First-principles data

SnSSe/PtSe2 heterobilayer (SnSSe on top, ordered S-Sn-Se from the bottom) at the midpoint between the AbC AcB and AbC BaC stackings, sites lettered from the bottom, anions in capitals, strained to a common lattice | rev-vdW-DF2 (remark: not checked against measurements; rough, as the gap is nearly or fully closed; sensitive to the choice of valence shells) | energy difference relative to the AbC AcB stacking configuration: 12.89 meV per unit cell | interlayer spacing d (between the facing atomic planes): 3.023 angstrom
beryllium oxide (BeO) (#186), (0001) slab, wurtzite structure, 21.9 Å slab, with a stepped cut in a cell of 5.39 × 5.39 Å at 60°, on one of the slab's two faces, for the O atom 0.29 Å below the outermost atom | r2SCAN (remark: may depend on the slab's thickness) | q_Bader: -1.74 e | nearest O–Be separation: 1.547 angstrom
SiC (4H polytype, (11-20) face, H-covered), neutral S atom on C's site, 1.07 nm² cell | HSE06-D3(BJ)//r2SCAN+rVV10 (remark: its k-points omit Γ, so the gap may be too wide) | calculated Eg of the slab (surface states included) with S in layer 2: 1.57 eV | highest occupied state of the slab with S in the second atomic layer, with respect to vacuum: -4.23 eV | LUMO of the slab with S in the second atomic layer vs. vacuum: -2.66 eV | calculated gap of the thin slab with its surface states (with S in the third atomic layer): 1.39 eV | highest occupied level of the slab (with S in the third atomic layer, relative to vacuum): -3.22 eV | lowest unoccupied level of the slab (with S in the third atomic layer, relative to vacuum): -1.84 eV
3C-SiC (#216), Ni at an interstitial site (Ni_i), charge +1, 1 unpaired electron | HSE06 | d(Ni–Si) for the 2 closest Si neighboring Ni or its starting site: 2.22 angstrom | Ni–Si stretching force constant for the 2 nearest Si atoms among the neighbors of Ni and of its initial site: 7.8 eV/Å² | nickel–silicon separation (3rd closest Si atom neighbouring Ni or its initial position): 2.27 angstrom | Ni–Si stretching force constant for the 3rd nearest Si among the neighbors of Ni and of its initial site: 5.6 eV/Å² | d(Ni–Si) for the 4th closest Si atom among the neighbours of Ni and of its initial site: 2.32 angstrom | longitudinal spring constant between nickel and its 4th nearest silicon atom among the neighbors of its relaxed and initial positions: 5.0 eV/Å²
NH2NH on acac-precovered Ir(211) (1.6 acac/nm²), 1.82 nm² cell, acac: acetylacetonate | RPBE//rev-vdW-DF2 (remark: the same calculation in rev-vdW-DF2 missed its lab check on clean surfaces; the layer rearranges into a higher form than its reference, and a lower one may exist; the layer has a lower arrangement that the search missed; the search may have missed a lower arrangement of the layer; the clean surface's cell may differ in width) | E_ads − E_ads(clean surface), positive if weaker: -0.26 eV
bare C54-TiSi2(001), recoil ejection of Si from the surface, kick along the outward normal to the Si atom, which has 4 Si-Ti and 3 Si-Si bonds to the surface and is outermost, 1.57 nm² cell at 0 K | r2SCAN molecular dynamics (remark: not checked against measurements; from the kinematics of one elastic head-on hit from behind, so not a sputtering threshold) | minimum He ion energy needed to transfer the threshold recoil energy: 13.3 eV | minimum Ne ion energy needed to transfer the threshold recoil energy: 5.95 eV | minimum Ar ion energy needed to transfer the threshold recoil energy: 5.98 eV | minimum Kr ion energy needed to transfer the threshold recoil energy: 7.70 eV | minimum Xe ion energy needed to transfer the threshold recoil energy: 9.98 eV | threshold electron energy for knock-on ejection: 69.4 keV
cleavage of the Ti–O bond by HF in water for the Ti(OH)3-OTi(OH)3 cluster model of TiO2, no further explicit waters, etchant at 1 mol/L, a path on which the metal first binds the new group | LC-ωPBE-D3(BJ)/SMD//B3LYP-D4 (remark: this method missed its lab check; includes the metal's uptake of water; the metal may hold too few waters; forms with a further bridge, which can be much lower, were left out) | free energy of the product complex with respect to the isolated reactants at 25 °C: -16.0 kJ/mol
the 180° domain wall on (010) in polar orthorhombic (Pca21) Hf0.250Zr0.750O2, with the tetragonal pattern reversed and the polar layers in register, which is locally Pbca, one random arrangement of 168 sites | r2SCAN+rVV10 (remark: not checked against measurements) | mean barrier for the wall to move one step, held flat, with oxygen staying in its cation tetrahedron: 561 mJ/m²
anion-site S-doped P21/c monoclinic HfO2 at 1.56% of anion sites, stress-free, Hf32O63S cell | r2SCAN+rVV10 | average Z*_Born(Hf): 5.15 e | average Z*_Born(O): -2.59 e | average Z*_Born(S): -1.89 e
the gas-phase ligand exchange WOF4 + SiCl(CH3)3 → WOClF3 + SiF(CH3)3 | ωB97X-D3(BJ) | ΔS_rxn at 298 K and 1 bar: 12.6 J/(mol K) | ΔZPE_rxn: -0.4 kJ/mol
gaseous AsF5, name: arsenic pentafluoride | binary-encounter-Bethe (BEB) theory on G0W0 levels//ωB97X-D3(BJ) (remark: not checked against measurements) | total electron-impact ionization cross section at 20 eV: 0.708 Å² | total electron-impact ionization cross section at 30 eV: 3.22 Å² | total electron-impact ionization cross section at 50 eV: 6.16 Å² | total electron-impact ionization cross section at 70 eV: 7.49 Å² | total electron-impact ionization cross section at 100 eV: 8.18 Å² | total electron-impact ionization cross section at 200 eV: 7.65 Å²
stibnite Sb2S3, B at an interstitial site (B_i) | DD-RSH-CAM (remark: a lower state may be missing; this method missed its lab check) | most positive stable charge: 3 e | lowest stable defect charge state: -1 e
amorphous In-Ga oxide (In:Ga = 1:2), O atom (bonded to 1 In and 2 Ga; 3.96 Å from the defect) at interstitial H (charge -1; as H on metal; nearest metals Ga at 1.7 Å, In at 1.9 Å, In at 2.4 Å, Ga at 2.9 Å and Ga at 3.4 Å) | r2SCAN (remark: not checked against measurements; a learned potential made the glass; usually not the lowest form at this charge; without the cell's charged background, about 0.2 eV higher per unit of positive charge; with the core hole its sign may differ) | O 1s BE shift (initial state only) vs. mean O BE of the defect-free film: 0.04 eV | initial-state O 1s core-level binding energy shift relative to the same atom in the defect-free structure: -0.14 eV
the reaction NH2N* → NH2* + N* on Rh(100) | optB88-vdW//rev-vdW-DF2 (remark: not checked against measurements) | reaction energy relative to isolated adsorbed species, without coadsorbate interactions: -1.43 eV
short-circuited TiN(111)/Al0.86B0.14N(0001)/TiN(111) capacitor with a wurtzite film and N-terminated electrodes, 8 cation planes thick, ordered alloy with zigzag chains of the rarer cation, rock-salt TiN strained to fit the film, single domain, at the interface that the polarization points away from | r2SCAN+rVV10 (remark: not checked against measurements; an electrode reconstructed; an interface reacted) | density of atomic contacts across the interface between film-side Al and electrode-side Ti: 10.8 per nm² | shortest Al(film)–Ti(electrode) distance: 2.66 angstrom | average Al(film)–Ti(electrode) contact distance: 3.01 angstrom
zinc-blende InP (F-43m), N on P's site next to P on In's site, charge +1, spin 1/2, about C3v symmetry, nucleus: N with 3 In at 2.21 Å, part of the defect and with the most spin | HSE06 (remark: this charge is never the stable one) | p contribution to the site's PAW-sphere spin magnetisation: 0.561 electrons
glassy La2Si2O7, one Ar atom, at one cell's bottleneck, in a ring of 3 La, 2 Si and 5 O atoms, centred 1.73 Å from the nearest atom of the undisturbed glass, closest contact Ar to La 2.68 Å | r2SCAN on r2SCAN+rVV10 geometries (remark: not checked against measurements; a learned potential made the glass; bonds of the glass change; one of the path's saddles is unconfirmed, so the barrier may be too low) | permeation barrier (highest point on the lowest-barrier path through the glass, relative to the free gas): 2.89 eV | migration energy Em (deepest site to the peak of the lowest-barrier path across the glass): 1.95 eV
HfO2(001) (monoclinic, clean surface), surface Hf atom (bonded to 6 O; 0.8 Å below the adsorbate-free surface's top heavy atom) beside intact adsorbed SiMe3(NHSiMe3), coverage 0.95 per nm² | r2SCAN+rVV10 (remark: the surface is metastable, as it has a lower form; at best metastable, as a reacted form is lower; a bond of the surface opens) | min. Hf-O bond distance: 2.03 angstrom | largest bond length d(Hf–O): 2.25 angstrom
Cl_S-doped cubic ZnS (F-43m) at 1.56% S-site occupancy (4.0×10^20 cm^-3), periodic array of neutral dopants, at the undoped r2SCAN lattice | r2SCAN (remark: not checked against measurements) | mean normal strain (εxx + εyy + εzz)/3 on freeing the cell: 0.221 % | solute lattice expansion coefficient (linear strain per solute number density): 5.53 Å³ | calculated strain-only band gap change ΔEg on doping: -0.031 eV
Hf(NMe2)4 adsorbed on bare zinc-blende ZnS(110), coverage 0.82 per nm², intact | HSE06-D3//r2SCAN+rVV10 (remark: the same calculation in r2SCAN+rVV10 missed its lab check) | E_ads (negative for stable adsorption): -2.15 eV
a-In–Ga–Zn–O with cation ratio In:Ga:Zn = 1:1:4, Zn atom (bonded to 4 O; 2.87 Å from the defect) at interstitial H (charge -1; as a hydroxyl; nearest metals Zn at 2.3 Å, Zn at 2.5 Å, Zn at 2.5 Å, Zn at 2.6 Å and Zn at 2.9 Å) | r2SCAN (remark: not checked against measurements; a learned potential made the glass; metals trap two of the electrons, and in HSE06 such forms are almost never as stable as charge +1; includes a lasting rearrangement of the glass; without the cell's charged background, about 0.2 eV higher per unit of positive charge; with the core hole its sign may differ) | Zn 1s BE shift (initial state only) vs. mean Zn BE of the defect-free film: 0.00 eV | initial-state Zn 1s core-level binding energy shift relative to the same atom in the defect-free structure: -0.10 eV
monoclinic ZrO2, N–Ti complex (N_O–Ti_Zr), charge 0, spin 1/2, on the O site with 3 Zr at a mean 2.09 Å, about C1 symmetry, nucleus: O with 3 Zr at 2.03 to 2.18 Å, 2.82 Å from the atom with the most spin | HSE06 (remark: this charge is never the stable one) | isotropic ¹⁷O HFCC: -8.91 MHz | ¹⁷O anisotropic HFCC A_aniso (A∥ = A_iso + 2A_aniso): -4.74 MHz | site spin magnetisation (Voronoi-cell integration): 0.028 electrons | s-projected spin magnetization within the atom's PAW sphere: 0.001 electrons | p contribution to the site's PAW-sphere spin magnetisation: 0.023 electrons
Ti in place of one Si atom 5.6 Å below the Si-terminated ZrSi2(021) surface, axes c < a < b, Ti relaxes off the site | BEEF-vdW on rescaled rev-vdW-DF2 geometries (remark: the same calculation in rev-vdW-DF2 missed its lab check on pure metals) | Ti_Si defect formation energy with chemical potentials from solid Ti and solid Si: 1.07 eV
As2Se3 (#12), Gd dopant on an As site (Gd_As), on the 4i site with 6 Se neighbours at a mean 2.68 Å | r2SCAN+rVV10 (remark: this charge state isn't settled) | QTAIM charge of the Gd atom with the defect in the -2 charge state: 1.77 e